At the r2SCAN ΔSCF on r2SCAN+rVV10 geometries level, a W atom (in a molecule with no bond to the surface; bonded to 4 N) of intact adsorbed W(NtBu)2(NMe2)2 on Si3N4(0001) (β phase, NH2: 6.0 nm⁻², NH: 6.0 nm⁻²) (coverage 0.67 × 10¹⁴ cm⁻²) (remark: not checked against measurements; less sure for a transition metal in a compound) shows a core-level W 4f7/2 binding-energy shift (relative to W bonded to 4 N in gaseous W(NtBu)2(NMe2)2) of -0.63 eV, an initial-state part of the W 4f7/2 shift (relative to W bonded to 4 N in gaseous W(NtBu)2(NMe2)2) of 0.03 eV and a final-state (screening) part of the W 4f7/2 shift (relative to W bonded to 4 N in gaseous W(NtBu)2(NMe2)2) of -0.66 eV. According to r2SCAN+rVV10, fluorinated α-Al2O3(0001) (5.1 nm⁻² terminal F, 5.1 nm⁻² bridging F) with adsorbed OH (molecularly adsorbed at 0.73 per nm²) has a minimum O-Al distance between adsorbate O and surface Al of 1.92 angstrom and a largest O-H bond length change upon adsorption of 0.002 angstrom. According to r²SCAN, polar orthorhombic (Pca21) HfO2 with Na on 6.25% of the cation sites and compensating vacancies on 4.69% of the O sites (mechanically free, single Hf30Na2O61 SQS, monodomain, long axis as 1, polarization as 3, sign of P taken from the fluorite reference) (remark: not checked against measurements) has an elastic constant C11 of 278 GPa, an elastic constant C22 of 383 GPa, an elastic constant C33 of 397 GPa, an elastic constant C23 of 133 GPa, an elastic constant C13 of 97 GPa and an elastic constant C12 of 133 GPa. According to HSE, a ruthenium dopant on a titanium site in tetragonal TiSrO3 (I4/mcm) (charge +2, spin 1, about C1 symmetry, nucleus: O with 1 Ru at 1.86 Å, 1 Ti at 2.16 Å and 2 Sr at 2.70 to 2.74 Å, 1.86 Å from the atom with the most spin, mean of 2 alike) (remark: some of the distortion may be the host's own) has a smallest-magnitude principal value of the ¹⁷O hyperfine tensor of 5.08 MHz, an intermediate-magnitude principal value of the ¹⁷O hyperfine tensor of 8.95 MHz, an oxygen-17 hyperfine interaction tensor eigenvalue farthest from zero of -25.1 MHz and a core spin-polarisation contribution to A_iso(¹⁷O) of 6.31 MHz. According to PBE0-D3(BJ)//ωB97X-D3(BJ), the product complex of the gas-phase abstraction MoH2(EtCp)2 + OH → MoH(EtCp)2 + H2O (spin doublet) (remark: not checked against measurements) has a ΔH_298 with respect to the isolated reactants of -234.5 kJ/mol. According to B2GP-PLYP-D3(BJ)//ωB97X-D3(BJ), the gas-phase dissociative electron attachment e⁻ + P(OH)(OiPr)2 → P(OiPr)2⁻ + OH (remark: not checked against measurements) has a reaction threshold energy from thermochemistry at 0 K of 3.86 eV. At the GGA-PBEsol level, a 5-atom iron nucleus on the clean GaN(10-10) surface (no chemical reaction with the support) (remark: the same calculation in r2SCAN+rVV10 missed its lab check) shows an energy change on going from the flat-lying to the heaped or upright form of 0.63 eV. According to TASK, an O vacancy with 2 of its neighboring O swapped for 2 N, near the a-HfO2/a-In2O3 interface (distance from interface 1 into the amorphous HfO2: 0.0 Å) (remark: one site in one model; shallow levels aren't counted; involves a charge at which two N have bonded as N2 or its anion; the defect moves or rebonds away from this site; includes a wider rearrangement of the stack; its depth differs with its charge) has a stable defect charge at EF − EV = 0, with EV that of a-In2O3 of 6 e. According to HSE, C on F's site in CaF2 (Fm-3m) has a d_min(C–F), q = +5 of 1.31 angstrom, an off-center distance of the C dopant, charge state +5 of 1.87 angstrom, a d_min(C–F), q = +3 of 1.41 angstrom, an off-center distance of the C dopant, charge state +3 of 0.42 angstrom, a d_min(C–F), q = +2 of 1.44 angstrom and an off-center distance of the C dopant, charge state +2 of 0.35 angstrom. At the r2SCAN-D4//ωB97X-D3(BJ) level, the gas-phase dissociative ionization e⁻ + Zr(tBu)(OMe)3 → Zr(tBu)(OMe)2 + OCH3⁺ (rearranged) + 2 e⁻ (remark: not checked against measurements) shows a reaction threshold energy from thermochemistry at 0 K of 12.23 eV. At the dielectric-dependent range-separated hybrid r2SCAN level, substitutional Fe on the Hf site in freestanding 1T-HfSe2 monolayer (remark: such values missed their lab check) shows an E(-1/-2) - E_VBM of 1.62 eV, an E_CBM - E(-1/-2) of 0.43 eV and a vacuum-referenced (-1/-2) charge transition level of -4.87 eV. At the r2SCAN on HSE06 geometries level, the silicon–oxygen complex (Si_Zr–O_i) in baddeleyite (ZrO2) (charge +1, spin 1/2, about C1 symmetry, nucleus: O with 1 O at 1.32 Å and 2 Zr at 2.24 to 2.55 Å, 1.32 Å from the atom with the most spin) (remark: in a test radical the isotropic part was over 25% off the all-electron value) shows a ¹⁷O hyperfine coupling (Axx + Ayy + Azz)/3 of -41.8 MHz and an anisotropic ¹⁷O hyperfine coupling constant b (A∥ = a + 2b) of -59.4 MHz.